DFT results

- AlB2W2 in P4/mbm: r2SCAN meta-GGA volumetric mass density 12.76 g cm⁻³, energy relative to competing phases 4 meV atom⁻¹, cohesive energy (E_coh) 6.72 eV atom⁻¹, DOS(E_F) 0.35 per eV per atom
- Hf3Zn3N in Fd-3m: revTPSS volumetric mass density 11.82 g cm⁻³, DOS(E_F) 0.52 per eV per atom
- ScNi3Zn9 in C2/m: r2SCAN meta-GGA volumetric mass density 7.57 g cm⁻³, energy relative to competing phases -2 meV atom⁻¹, cohesive energy (E_coh) 2.66 eV atom⁻¹, DOS(E_F) 0.38 per eV per atom
- AuCd15Hg16O16Se16 in P1: r2SCAN meta-GGA volumetric mass density 8.00 g cm⁻³, energy relative to competing phases 155 meV atom⁻¹, cohesive energy (E_coh) 2.35 eV atom⁻¹
- C8GeLa8Zn7 in Cm: r2SCAN meta-GGA volumetric mass density 5.94 g cm⁻³, energy relative to competing phases 19 meV atom⁻¹, cohesive energy (E_coh) 4.83 eV atom⁻¹, DOS(E_F) 0.57 per eV per atom
- NaGe26Te27 in Fm-3m: HSEsol volumetric mass density 6.38 g cm⁻³, energy relative to competing phases 35 meV atom⁻¹
- MgCr2O4 (magnesium chromite) in Fd-3m: r2SCAN meta-GGA volumetric mass density 4.42 g cm⁻³, energy relative to competing phases -48 meV atom⁻¹, cohesive energy (E_coh) 5.50 eV atom⁻¹; vs measured: density 4.41 g/cm³ (spinel, X-ray density)
- AgPSe in Pnma: r2SCAN meta-GGA volumetric mass density 5.29 g cm⁻³, energy relative to competing phases 62 meV atom⁻¹, cohesive energy (E_coh) 3.01 eV atom⁻¹, DOS(E_F) 0.14 per eV per atom
- KCaI3 (potassium calcium triiodide) in Cmcm: r2SCAN meta-GGA volumetric mass density 3.75 g cm⁻³, energy relative to competing phases -1 meV atom⁻¹, cohesive energy (E_coh) 3.14 eV atom⁻¹; vs measured: density 3.81 g/cm³
- Zn3O(SO4)2 (zinc oxysulphate) in P21/m: r2SCAN+rVV10 volumetric mass density 3.96 g cm⁻³, energy relative to competing phases 19 meV atom⁻¹, cohesive energy (E_coh) 4.21 eV atom⁻¹
- FeRe2Sn in F-43m: r2SCAN meta-GGA volumetric mass density 14.88 g cm⁻³, energy relative to competing phases 450 meV atom⁻¹, cohesive energy (E_coh) 5.30 eV atom⁻¹, DOS(E_F) 0.70 per eV per atom
- Ba8O2Pt in C2/m: r2SCAN meta-GGA volumetric mass density 4.73 g cm⁻³, energy relative to competing phases 128 meV atom⁻¹, cohesive energy (E_coh) 3.61 eV atom⁻¹, DOS(E_F) 0.76 per eV per atom
- SrSmAl3O7 in Cmm2: r2SCAN meta-GGA volumetric mass density 4.53 g cm⁻³, energy relative to competing phases 10 meV atom⁻¹
- Bi7TiSb24S48 in Cm: r2SCAN+rVV10 volumetric mass density 5.01 g cm⁻³, energy relative to competing phases 37 meV atom⁻¹, cohesive energy (E_coh) 3.32 eV atom⁻¹
- CdI2-type vanadium(II) iodide: r2SCAN+rVV10 volumetric mass density 5.28 g cm⁻³, energy relative to competing phases -164 meV atom⁻¹, cohesive energy (E_coh) 3.47 eV atom⁻¹; vs measured: density 5 g/cm³ (CdI2 type, 293 K, pyknometry), cohesive energy 3.4 eV per atom (heats of formation)
- BiO64Sc15Ta16 in C2: r2SCAN meta-GGA volumetric mass density 7.06 g cm⁻³, energy relative to competing phases 8 meV atom⁻¹, cohesive energy (E_coh) 7.28 eV atom⁻¹
- CuP15Pd48 in Cm, ISPIN = 1: r2SCAN meta-GGA volumetric mass density 9.98 g cm⁻³, cohesive energy (E_coh) 4.41 eV atom⁻¹, DOS(E_F) 0.317 per eV per atom
- GeIn2Se in I-42d: r2SCAN meta-GGA volumetric mass density 5.34 g cm⁻³, energy relative to competing phases 0 meV atom⁻¹, cohesive energy (E_coh) 3.14 eV atom⁻¹
- Ca8Fe6O48PbSi16Zn in C2: r2SCAN+U volumetric mass density 3.85 g cm⁻³, energy relative to competing phases 25 meV atom⁻¹
- N2NbY in P63/mmc: r2SCAN meta-GGA volumetric mass density 7.15 g cm⁻³, energy relative to competing phases 2 meV atom⁻¹, cohesive energy (E_coh) 6.67 eV atom⁻¹
- Gd11In9Ni4 in Cmmm: r2SCAN meta-GGA volumetric mass density 8.59 g cm⁻³, energy relative to competing phases -5 meV atom⁻¹, cohesive energy (E_coh) 4.09 eV atom⁻¹, DOS(E_F) 0.45 per eV per atom
- SiTc2 in I4/mmm: r2SCAN meta-GGA volumetric mass density 9.41 g cm⁻³, energy relative to competing phases -47 meV atom⁻¹, cohesive energy (E_coh) 6.16 eV atom⁻¹, DOS(E_F) 0.46 per eV per atom
- Hf5N4 in I4/m, ISPIN = 1: r2SCAN meta-GGA volumetric mass density 13.64 g cm⁻³, cohesive energy (E_coh) 7.43 eV atom⁻¹, DOS(E_F) 0.443 per eV per atom
- AlMgSi in Pnma: GGA-PBEsol volumetric mass density 2.51 g cm⁻³, energy relative to competing phases 11 meV atom⁻¹, DOS(E_F) 0.28 per eV per atom
- Cs2GeI4 in I4/mmm: r2SCAN+rVV10 volumetric mass density 4.36 g cm⁻³, energy relative to competing phases 14 meV atom⁻¹, cohesive energy (E_coh) 2.80 eV atom⁻¹
- C4SnTi3 in Pm-3m: r2SCAN meta-GGA volumetric mass density 5.89 g cm⁻³, energy relative to competing phases 523 meV atom⁻¹, cohesive energy (E_coh) 6.18 eV atom⁻¹, DOS(E_F) 0.14 per eV per atom
- Zr9O2N4 in P-3c1: GGA-PBEsol volumetric mass density 7.15 g cm⁻³, energy relative to competing phases 19 meV atom⁻¹, DOS(E_F) 0.40 per eV per atom
- GaHo2Rh3 in R-3m: r2SCAN meta-GGA volumetric mass density 11.21 g cm⁻³, energy relative to competing phases -19 meV atom⁻¹, DOS(E_F) 0.42 per eV per atom
- ordered Ga0.5Al0.5N in P3m1: r2SCAN+rVV10 volumetric mass density 4.77 g cm⁻³, energy relative to competing phases 8 meV atom⁻¹, cohesive energy (E_coh) 5.28 eV atom⁻¹
- Ca2HgN2 in I4/mmm: r2SCAN meta-GGA volumetric mass density 6.00 g cm⁻³, energy relative to competing phases 44 meV atom⁻¹, cohesive energy (E_coh) 3.52 eV atom⁻¹
- GeNi4O8Ti in F-43m: r2SCAN meta-GGA volumetric mass density 5.67 g cm⁻³, energy relative to competing phases 0 meV atom⁻¹, cohesive energy (E_coh) 5.37 eV atom⁻¹
- Ba4Fe4O11 in P1: r2SCAN meta-GGA volumetric mass density 6.01 g cm⁻³, energy relative to competing phases 12 meV atom⁻¹, cohesive energy (E_coh) 5.35 eV atom⁻¹